First-principles data

According to PBEsol, a neutral missing Pt atom (v_Pt) (site 2 of 4) in Ti₂PtNiGe₂ (Pm) (48 atoms per supercell, pure elements as reference) has an E_form of 2.76 eV. At the OFR2 level, a neutral missing Nb atom (v_Nb) in Z-phase NbCrN (24 atoms per supercell, pure elements as reference) shows an E_form of 3.06 eV. At the PBEsol level, neutral Se on the Ag site (Se_Ag) (site 3 of 3) in Ag₅SnSe₆ (C2/m) (36 atoms per supercell, pure elements as reference) shows an E_form of 0.27 eV. At the PBEsol level, a neutral Al vacancy in TiMo2Al2 (P4/mbm) (30-atom cell, from the pure elements) shows an E_form of 3.00 eV. At the HSE06 level, the neutral Au self-interstitial (Auᵢ) in Sr₂Au₂Ge₃ (P2₁/m) (28 atoms per supercell, pure elements as reference) (remark: doubtful: it includes the strain energy of another functional's geometry) shows an E_form of 1.02 eV. According to LDA, a neutral missing P atom (v_P) (site 2 of 4) in ordered AlP₀.₅As₀.₅ (P3m1) (64 atoms per supercell, pure elements as reference) (remark: doubtful: it includes the strain energy of another functional's geometry) has an E_form of 4.14 eV. At the PET-OMat-S (machine-learned potential) level, a neutral missing Ru atom (Va_Ru) in MgVRu₂ (P4/mmm) (32 atoms per supercell, pure elements as reference) shows an E_form of 1.55 eV. At the r2SCAN+D3(BJ) level, a neutral missing P atom (v_P) (site 3 of 3) in ordered InP₀.₇₅Sb₀.₂₅ (R3m) (32 atoms per supercell, pure elements as reference) shows an E_form of 2.12 eV. At the r2SCAN level, a neutral missing O atom (v_O) (next to 1 Hf and 1 Zr) in ordered Hf₀.₇₅Zr₀.₂₅O₂ (I4̄2m) (24 atoms per supercell, pure elements as reference) (remark: doubtful) shows an E_form of 6.42 eV. At the PET-OMat-S (machine-learned potential) level, a neutral missing Zn atom (v_Zn) (site 4 of 5) in Be₂Zn₅S₄Se₃ (R3m) (56 atoms per supercell, pure elements as reference) shows an E_form of 2.53 eV. According to PBEsol, a neutral In vacancy in BaAgInP2 (C2/m) (30-atom cell, from the pure elements) (remark: doubtful) has an E_form of 2.01 eV. According to SOGGA, a neutral Sr vacancy in Sr2Mg6Zn3 (P31m) (33-atom cell, from the pure elements) (remark: doubtful: it includes the strain energy of another functional's geometry) has an E_form of 2.80 eV. According to r2SCAN, a neutral Hg interstitial in MgHg3Zn2Te6 (P3m1) (36-atom cell, from the pure elements) (remark: doubtful: it includes the strain energy of another functional's geometry) has an E_form of 1.66 eV. At the HSE06 level, a neutral missing Cd atom (v_Cd) (site 1 of 3) in Rb₂Cd₅As₄ (Cmcm) (44 atoms per supercell, pure elements as reference) shows an E_form of 2.07 eV. At the PBEsol level, a neutral missing Sr atom (v_Sr) (site 2 of 2) in Sr₄RuGaO₈ (Cmmm) (28 atoms per supercell, pure elements as reference) (remark: not the ground state) shows an E_form of 6.91 eV. At the PBEsol level, a neutral As vacancy (site 1 of 6) in InAl3PAs3 (Pm) (32-atom cell, from the pure elements) shows an E_form of 2.88 eV. At the PET-OMat-S (machine-learned potential) level, a neutral Ta vacancy (site 2 of 5) in Ta5VCN5 (P3m1) (48-atom cell, from the pure elements) shows an E_form of 3.10 eV. At the PBEsol level, neutral As on the Cu site (As_Cu) in BaCuAsS₄ (I4̄) (28 atoms per supercell, pure elements as reference) shows an E_form of 0.66 eV. At the PBEsol level, the neutral N self-interstitial (Nᵢ) in TiNb₃C₂N₂ (I4/mmm) (32 atoms per supercell, pure elements as reference) shows an E_form of 3.30 eV. At the HSE06 level, a neutral As-on-Bi antisite in SrBiAs (Cmcm) (30-atom cell, from the pure elements) (remark: doubtful: it includes the strain energy of another functional's geometry) shows an E_form of -0.03 eV. According to LDA, a neutral missing Se atom (v_Se) in MoSeTe (P6₃mc) (24 atoms per supercell, pure elements as reference) (remark: doubtful: it includes the strain energy of another functional's geometry) has an E_form of 3.55 eV. At the HSE06 level, neutral Sb on the Ge site (Sb_Ge) in GeSb₂Te₄ (Pbam) (28 atoms per supercell, pure elements as reference) (remark: doubtful: it includes the strain energy of another functional's geometry) shows an E_form of 0.32 eV. According to r2SCAN, a neutral missing As atom (v_As) (site 1 of 6) in In₂BAs₃ (P3m1) (48 atoms per supercell, pure elements as reference) has an E_form of 2.14 eV. At the HSE06 level, a neutral La interstitial in SrLa3Al8 (Cm) (36-atom cell, from the pure elements) (remark: doubtful: it includes the strain energy of another functional's geometry) shows an E_form of 5.27 eV.